Computed values

compound & symmetry & case & theory & remark & result \\
\hline
wurtzite AlN & P63mc & Hf on Al's site next to S on N's site, charge 0, spin 1, about C3v symmetry & PBEsol on HSE06 geometries & - & total spin-up minus spin-down population of the Al atoms 0.57 electrons; total spin-up minus spin-down population of the Hf atoms 0.80 electrons; total spin-up minus spin-down population of the N atoms 0.46 electrons; total spin-up minus spin-down population of the S atoms 0.18 electrons \\
sapphire (Al$_{2}$O$_{3}$) & - & Cl on the O site neighboring La on the Al site (Cl$_{\mathrm{O}}$–La$_{\mathrm{Al}}$), 0 charge state, S = 1/2, symmetry close to C1 & DD-PBE0 on HSE06 geometries & this charge is never the stable one & total spin-up minus spin-down population of the Al atoms 0.28 electrons; total spin-up minus spin-down population of the Cl atoms 0.06 electrons; total spin-up minus spin-down population of the La atoms 0.31 electrons; total spin-up minus spin-down population of the O atoms 0.36 electrons \\